Task: estimate the DFT (r2SCAN) result for RhIr7 (space group Fm-3m).
Answer: states at Fermi level with spin-orbit coupling 0.93 per eV per atom and cohesive energy with spin-orbit coupling 6.26 eV/atom

Q: What does DFT (r2SCAN) give for Au4GaSb (space group P-1)?
A: The states at Fermi level with spin-orbit coupling is 0.35 per eV per atom.

Task: estimate the DFT (r2SCAN) result for HfCoC (space group P-62m).
Answer: states at Fermi level with spin-orbit coupling 0.21 per eV per atom and cohesive energy with spin-orbit coupling 6.44 eV/atom

Task: estimate the DFT (r2SCAN) result for Pd8AlTe2 (space group C2/m).
Answer: states at Fermi level with spin-orbit coupling 0.36 per eV per atom

Q: What does DFT (r2SCAN) give for Pu3AsO3 (space group R-3)?
A: The states at Fermi level with spin-orbit coupling is 0.87 per eV per atom.

Q: What does r2SCAN+rVV10 give for Ba6AgTe2I3 (space group C2/m)?
A: The states at Fermi level with spin-orbit coupling is 0.32 per eV per atom.

Task: estimate the r2SCAN+rVV10 result for HfTi4Te8 (space group C2).
Answer: states at Fermi level with spin-orbit coupling 0.48 per eV per atom

Q: What does DFT (r2SCAN) give for TaPd3Au (space group C2/m)?
A: The states at Fermi level with spin-orbit coupling is 0.38 per eV per atom.

Task: estimate the DFT (r2SCAN) result for Y2RhAuAl4 (space group Amm2).
Answer: states at Fermi level with spin-orbit coupling 0.38 per eV per atom

Task: estimate the DFT (r2SCAN) result for TaW4Cr (space group P4/mmm).
Answer: states at Fermi level with spin-orbit coupling 0.43 per eV per atom and cohesive energy with spin-orbit coupling 6.87 eV/atom

Q: What does DFT (r2SCAN) give for Ba2BiRhO6 (space group Fm-3m)?
A: The states at Fermi level with spin-orbit coupling is 0.50 per eV per atom.

Task: estimate the DFT (r2SCAN) result for Ta6PtSb (space group Pm-3).
Answer: states at Fermi level with spin-orbit coupling 1.44 per eV per atom